First-principles data

cubic Zr3Tl (Pm-3n, no. 223) / DFT-r2SCAN / shear modulus G: 55 GPa / Young modulus: 141 GPa
monoclinic U5O13 (P2/m, no. 10) / r2SCAN+rVV10 / shear modulus G: 45 GPa / Young modulus: 119 GPa
tetragonal Li2CaTa2O7 (I4/mmm, no. 139) / DFT-r2SCAN / shear modulus G: 86 GPa / Young modulus: 209 GPa
hexagonal ditantalum nitride (P-31m, no. 162), no spin / DFT-PBE / shear modulus G: 153 GPa / Young modulus: 388 GPa [measured: Ta2N (P63/mmc): Young's modulus = 400 GPa (film, vacuum annealed at 600 C, on sapphire, nanoindentation)]
Ra3Ba5Pb4 (Pm) / r2SCAN+rVV10 / shear modulus G: 12 GPa / Young modulus: 29 GPa
hexagonal LiTcIr2 (P-6m2, no. 187) / DFT-r2SCAN / shear modulus G: 95 GPa / Young modulus: 245 GPa
trigonal Ru2Cu (P-3m1, no. 164) / DFT-PBE / shear modulus G: 120 GPa / Young modulus: 307 GPa
tetragonal Lu3YN4 (P4/mmm, no. 123) / DFT-r2SCAN / shear modulus G: 146.9 GPa / Young modulus: 347 GPa